Compound & Symmetry & Theory & Result \\
\hline
calcium magnesium silicide & Pnma, No. 62 & r2SCAN & G 44 GPa; elastic modulus (E) 104 GPa \\
Ba₂In₇Zn & P4̄m2, No. 115 & r²SCAN+rVV10 & V/N 28 Å³/atom \\
β-tungsten monoboride & - & r2SCAN & imaginary part of the interband dielectric function averaged over 800–2500 nm 32.2; ⟨σ_abs⟩/V over the 700–1350 nm band for a small sphere in H₂O 4.0 μm² per μm³; ⟨σ_abs⟩/V over the 400–700 nm band for a small sphere in H₂O 13.7 μm² per μm³ \\
tetragonal Na3PS4 & P-421c & Boltzmann equation in r²SCAN & average phonon linewidth-to-frequency ratio at 300 K from the Boltzmann transport equation with r2SCAN 11.00 % \\